At the rev-vdW-DF2 level, Mo(C$_6$H$_6$)$_2$* dissociation into Mo(C$_6$H$_6$)* and C$_6$H$_6$* on Mo(321) with 10.8 preadsorbed NH per nm² (slab cell with a surface area of 1.67 nm²) (remark: a lower path may have been missed) shows a Mo-C distance in the transition state (breaking bond) of 2.75 Å, a magnitude of the transition state's imaginary frequency (rigid slab) of 30 cm-1, a net Bader charge on the adsorbate in the transition state of -0.35 e and a zero-point correction to the forward barrier of -0.09 eV.

According to rev-vdW-DF2, the reaction MoH2Cp2* → MoH2(Cp)* + (Cp)* on Si-terminated tetragonal MoSi2(112) precovered with 7.3 H per nm² (slab cell with a surface area of 1.65 nm²) (remark: the surface itself rearranges; the layer rearranges into a higher form than its reference, and a lower one may exist; DFT didn't follow the whole path) has a Mo-C distance in the transition state (breaking bond) of 2.75 Å, a magnitude of the transition state's imaginary frequency (rigid slab) of 42 cm-1, a net Bader charge on the adsorbate in the transition state of -0.65 e and a zero-point correction to the forward barrier of -0.07 eV.